formula  case  functional  remark  result
substitutional K on the Nb site in amorphous NbN  site-averaged  r²SCAN  a learned potential made the glass  electrons lost by K according to Bader charge analysis 0.62 e; Bader atomic volume of K 13.1 Å3; on-site magnetic moment of K 0 μB; separation of the potassium atom from its closest neighbor 2.38 angstrom
interstitial K in amorphous Pd₈₀Si₂₀  inserted into the largest voids, then relaxed, average over sites  r²SCAN  a learned potential made the glass  Bader charge of K at rest 0.67 e; Bader volume of K at its equilibrium site 15.0 Å3; local magnetic moment of K in the relaxed position 0 μB; nearest-neighbor distance of K in the relaxed structure 2.80 angstrom